First-principles data

Calculations on an H atom (neighbours Zn at 1.65 Å (which has 3 O), In at 2.02 Å (5 O); nearest O at 2.51 and 2.53 Å; H at 1.91 Å) with the most spin in its sphere at an O vacancy holding two H (charge +1; as two H on metals; the missing O was bonded to 3 In and 1 Zn; nearest metals Zn at 1.7 Å, In at 2.3 Å, In at 2.3 Å, In at 2.5 Å and Zn at 3.0 Å) in amorphous InGaZnO4 with HSE06 on r2SCAN geometries (remark: a learned potential made the glass; the structure isn't a minimum in HSE06; this form is never the stable one in HSE06) yield a local s spin magnetization inside the PAW sphere of 0.176 electrons.